| Formula | Space group | System | Method | Work function [eV] |
|---|---|---|---|---|
| NiTa | Pmma | (110)-oriented surface | DFT (r2SCAN) | 4.22 |